Calculated properties

At the DFT (r2SCAN) level, LiFeBr4 [I-4, No. 82] (on the lattice of LiFeCl4) shows a mean NN distance of 2.358 Å and a ⟨d_NN⟩ (Br site, 2-fold coordination) of 2.399 Å. According to DFT (r2SCAN), GeTe2 [Pbcn, No. 60] (+4.5% shear strain between [100] and [001]) has a mean NN distance of 2.849 Å, a min. Ge–1NN distance of 2.902 Å and a maximum distance from Ge to its first-shell neighbors of 3.191 Å. At the DFT (r2SCAN) level, KLi2SbS4 [I-42m] (+1.5% shear strain between [110] and [001]) shows a mean NN distance of 2.491 Å, a min. Sb–1NN distance of 2.341 Å and a maximum distance from Sb to its first-shell neighbors of 2.345 Å. At the hybrid DFT (HSE06) level, ordered AgInSe0.5S1.5 [C2, No. 5] (+1.5% biaxial strain in the (001) plane, other dimensions held) shows a mean NN distance of 2.539 Å, a min. S–1NN distance of 2.499 Å and a maximum distance from S to its first-shell neighbors of 2.624 Å. According to DFT (r2SCAN), RuIrNiAl3 [P3m1, No. 156] (on the lattice of RuCoNiAl3) has a mean NN distance of 2.476 Å and a ⟨d_NN⟩ (Ir site, 8-fold coordination) of 2.512 Å. At the DFT (r2SCAN) level, CuBi2VO6 [C2/m, No. 12] (on the lattice of CuBi2MnO6) (remark: doubtful: a control may not isolate what it is meant to, or may not be quite as described) shows a mean NN distance of 1.962 Å and a ⟨d_NN⟩ (V site, 6-fold coordination) of 1.939 Å. At the DFT (r2SCAN) level, AgSnGaF6 [P3, No. 143] (-3% biaxial strain in the (0001) plane) (remark: doubtful: two programs disagree under PBEsol) shows a mean NN distance of 2.008 Å, a min. Ag–1NN distance of 2.507 Å, a maximum distance from Ag to its first-shell neighbors of 2.516 Å and an ε_zz (z normal to the (0001) plane) of 3.004 %. At the r²SCAN+D3(BJ) level, ZrSn2S3Se3 [P3m1] (+1.5% uniaxial strain along [11-20], other dimensions held) shows a mean NN distance of 2.615 Å, a min. Sn–1NN distance of 2.589 Å and a maximum distance from Sn to its first-shell neighbors of 2.698 Å. At the DFT (r2SCAN) level, ordered ScMoSn0.75Ge0.25 [I4mm, No. 107] (on the lattice of Sc4Nb4Sn3Ge) shows a mean NN distance of 2.777 Å and a ⟨d_NN⟩ (Mo site, 12-fold coordination) of 3.018 Å. At the DFT (r2SCAN) level, NiGeSb [R-3m, No. 166] (on the lattice of NiSnSb) shows a mean NN distance of 2.545 Å and a ⟨d_NN⟩ (Ge site, 10-fold coordination) of 2.915 Å. At the DFT (PBEsol) level, Sb3Al2AsN2P2 [Cm, No. 8] (on the lattice of In3Al2AsN2P2) shows a mean NN distance of 2.141 Å. At the DFT (r2SCAN) level, GeZr2O6 [Cm, No. 8] (on the lattice of HfZr2O6) shows a mean NN distance of 2.021 Å and a ⟨d_NN⟩ (Ge site, 6-fold coordination) of 2.000 Å. At the DFT (r2SCAN) level, SrCuIn2Ge [I4mm, No. 107] (on the lattice of SrAuIn2Ge) shows a mean NN distance of 2.765 Å and a ⟨d_NN⟩ (Cu site, 5-fold coordination) of 2.687 Å. At the DFT (PBEsol) level, Mo3RhPt2 [P4/mmm] (on the lattice of Ta3RhPt2) shows a mean NN distance of 2.783 Å and a ⟨d_NN⟩ (Mo site, 12-fold coordination) of 2.812 Å. According to DFT (r2SCAN), InCuTe2 [P-421m] (on the lattice of ScCuTe2) has a mean NN distance of 2.662 Å and a ⟨d_NN⟩ (In site, 10-fold coordination) of 3.190 Å. According to DFT (PBEsol), AlBN2 [P3m1, No. 156] (+4.5% shear strain between [11-20] and [1-100]) has a mean NN distance of 1.626 Å, a min. B–1NN distance of 1.517 Å and a maximum distance from B to its first-shell neighbors of 1.517 Å. At the DFT (r2SCAN) level, Mo2Si3C5 [R3m, No. 160] (-1.5% uniaxial strain along [0001], other dimensions held) shows a mean NN distance of 1.908 Å, a min. Si–1NN distance of 1.869 Å and a maximum distance from Si to its first-shell neighbors of 1.924 Å. According to DFT (r2SCAN), stannite Cu2CdSnS4 (+2.4% uniaxial strain along [001], other dimensions held) has a mean NN distance of 2.375 Å, a min. Cu–1NN distance of 2.331 Å and a maximum distance from Cu to its first-shell neighbors of 2.331 Å. According to DFT (r2SCAN), SrCuZn2In [Imm2] (on the lattice of SrAgZn2In) has a mean NN distance of 2.763 Å and a ⟨d_NN⟩ (Cu site, 5-fold coordination) of 2.643 Å. At the hybrid DFT (HSE06) level, MgTeO4 [I-4] (on the lattice of MgSeO4) shows a mean NN distance of 1.819 Å and a ⟨d_NN⟩ (Te site, 4-fold coordination) of 1.798 Å. At the DFT (r2SCAN) level, CsLiSe [P-6m2, No. 187] (on the lattice of CsLiS) shows a mean NN distance of 2.841 Å and a ⟨d_NN⟩ (Se site, 3-fold coordination) of 2.456 Å. At the DFT (r2SCAN) level, TaRhNiLi [I-4m2, No. 119] (on the lattice of TaRhNiCu) shows a mean NN distance of 2.638 Å and a ⟨d_NN⟩ (Li site, 12-fold coordination) of 2.657 Å. At the DFT (r2SCAN) level, InGa3As3N [Pm, No. 6] (+3.6% uniaxial strain along [001], other dimensions held) shows a mean NN distance of 2.252 Å, a min. N–1NN distance of 1.980 Å and a maximum distance from N to its first-shell neighbors of 1.992 Å. At the HSE06+D3 level, ordered AlSI0.5Br0.5 [Cm, No. 8] (+2.4% shear strain between [010] and [100]) shows a mean NN distance of 2.310 Å, a min. S–1NN distance of 2.304 Å and a maximum distance from S to its first-shell neighbors of 2.311 Å.